- InGaZnO4 with an amorphous structure, O atom (bonded to 1 In, 2 Ga and 2 Zn; 3.04 Å from the defect) at interstitial H (charge -1; as H on metal; nearest metals Zn at 1.7 Å, Ga at 1.9 Å, In at 3.0 Å, In at 3.3 Å and Zn at 3.4 Å): r²SCAN (remark: not checked against measurements; a learned potential made the glass; usually not the lowest form at this charge; without the cell's charged background, about 0.2 eV higher per unit of positive charge; with the core hole its sign may differ) initial-state O 1s core-level binding energy shift relative to the O average in the defect-free film -0.25 eV, O 1s binding energy shift in the initial-state approximation, relative to the same atom without the defect -0.15 eV